[PBE0-D3(BJ) on r2SCAN+rVV10 geometries] silicon-rich a-SiN:H ([H] = 13 at.%, cell composition Si₅₂N₅₆H₁₆), one He atom, at one cell's bottleneck, in a ring of 9 Si and 5 N atoms, centred 1.33 Å from the nearest atom of the undisturbed glass, closest contact He to H 1.87 Å (remark: not checked against measurements; the glass is a bond-switching model): permeation barrier (highest point on the lowest-barrier path through the glass, relative to the free gas) = 0.90 eV, migration energy E_m (deepest site to the peak of the lowest-barrier path across the glass) = 0.93 eV
[r2SCAN+rVV10//rev-vdW-DF2] reaction Ti(N(CH3)2)4* + H* → Ti(N(CH3)2)3* + HN(CH3)2* on Si/Ti-terminated Ti5Si3(0001) (remark: the same calculation in rev-vdW-DF2 missed its lab check; run without spin, with rev-vdW-DF2's change with spin added; the program warned about an electronic state; an H atom lies under the surface at this top, so a lower path may exist; a much lower path may exist; only an estimate, as no saddle converged): activation energy E_a (reference: reactants adsorbed separately) = 2.09 eV
[DFT (r2SCAN)] α-TeO₂ (P4₁2₁2), Pt substitutional on Te (Pt_Te) (remark: the spin is unsure): number of unpaired electrons in the +2 charge state = 0.0, number of unpaired electrons in the +1 charge state = 1, number of unpaired electrons in the 0 charge state = 2, number of unpaired electrons in the -1 charge state = 1, number of unpaired electrons in the -2 charge state = 0.0, number of unpaired electrons in the -4 charge state = 0.0
[hybrid DFT (HSE06)] alpha-Al₂O₃, pair made of a Zn substitutional on Al and a Zn substitutional on Al (Zn_Al–Zn_Al), charge -1, spin 1/2, about C1 symmetry, nucleus: O with 3 Al at 1.82 to 1.92 Å and 1 Zn at 1.95 Å, 2.65 Å from the atom with the most spin (remark: HSE06, which gave the structure, may spread the hole too far): a_iso(¹⁷O) = -3.94 MHz, uniaxial hyperfine constant b of the oxygen-17 nucleus (A∥ = a + 2b) = -5.34 MHz, eQV_zz/h at the ¹⁷O nucleus = 2.36 MHz, EFG asymmetry parameter η = 0.53, net unpaired spin inside the atomic Voronoi polyhedron = 0.028 electrons, local s-channel spin population (PAW-sphere projection) = 0.001 electrons